| crystal | space group | method | result |
|---|---|---|---|
| Ti₅Ir₄Cu | P4/mmm | r2SCAN | field gradient Vzz (Cu) 1.51 ×10²¹ V/m²; field gradient's asymmetry (Cu) 0.00; quadrupole coupling size (Cu) 8.02 MHz; highest NQR line (Cu) 4.01 MHz |
| Mg₃ZnO₄ | P4/mmm | r2SCAN | field gradient Vzz (Zn) -0.101 ×10²¹ V/m²; field gradient's asymmetry (Zn) 0.00; quadrupole coupling size (Zn) 0.298 MHz; highest NQR line (Zn) 0.089 MHz |
| Ba₂Pt₃Ga₅ | Ibam | r2SCAN | field gradient Vzz (Ba) -2.37 ×10²¹ V/m²; field gradient's asymmetry (Ba) 0.41; quadrupole coupling size (Ba) 13.5 MHz; highest NQR line (Ba) 6.96 MHz |
| La₂ScCrSe₆ | P2₁/c | r2SCAN | field gradient Vzz (La) -7.12 ×10²¹ V/m²; field gradient's asymmetry (La) 0.13; quadrupole coupling size (La) 35.5 MHz; highest NQR line (La) 7.59 MHz; field gradient Vzz (Sc) 1.40 ×10²¹ V/m²; field gradient's asymmetry (Sc) 0.53 |